Computed values

1. CuZr₂MoN₄ [P1, No. 1]: r2SCAN meta-GGA volumetric mass density 6.80 g/cm3, energy relative to competing phases 129 meV/atom, cohesion energy 6.10 eV per atom, total density of states (TDOS) at E_F 0.06 per eV per atom
2. ZrSeS [P2₁/m, No. 11]: r2SCAN+rVV10 volumetric mass density 4.59 g/cm3, energy relative to competing phases 2 meV/atom, cohesion energy 5.60 eV per atom
3. BaMo₂O₆ [P2₁2₁2₁, No. 19]: r2SCAN meta-GGA volumetric mass density 5.63 g/cm3, energy relative to competing phases 125 meV/atom, cohesion energy 5.79 eV per atom
4. MgNiAl₅ [P4/mmm, No. 123]: r2SCAN meta-GGA volumetric mass density 3.19 g/cm3, energy relative to competing phases 52 meV/atom, cohesion energy 3.66 eV per atom, total density of states (TDOS) at E_F 0.38 per eV per atom